Formula & System & Functional & Remark & Base-10 logarithm of the unimolecular rate constant from the adsorbed state in s⁻¹ at 250 °C \\
\hline
amorphous SiO$_{2}$ surface with an OH density of 4.1 nm⁻² & reaction [C2F3O2]* + Mo(CO)6 → [C2F3O2]Mo(CO)5* + CO at a full inhibitor layer of CF3COOH (bound by CF3COOH + OH* → C2O2F3* + H2O; 3.4 per nm²), less one molecule per cell,, 1.45 nm² cell, gas at 10 Pa & transition-state theory on optB88-vdW//r2SCAN+rVV10 & not checked against measurements; an unconfirmed saddle; one patch of a glass that a learned potential made; the slab has a lower form; with estimated vibrations & -1.3 \\